LuAgSe2 (lutetium silver selenide) (space group R-3m, No. 166) | r2SCAN+rVV10 | ρ: 7.94 g cm⁻³ | E_compound − E_competing phases: 27 meV/atom | cohesive energy: 4.60 eV/atom [experiment: LuAgSe2 (orthorhombic, AgErSe2 type, P212121): density = 7.64 g/cm³ (X-ray density)]
alpha-quartz-type FePO4 (space group P3121) | r2SCAN+U | ρ: 3.02 g cm⁻³ [experiment: density = 3.02 g/cm³ (α, trigonal)]